First-principles data

When a neutral missing silicon atom (VSi) (next to 6 Si, 4 Ti and 2 Zr) in ZrTi₃Si₈ (space group Amm2, orthorhombic) (supercell size: 36 atoms) is calculated with revPBE, the average DOS within approximately ±0.4 eV of the Fermi level is 0.309 states/eV per atom.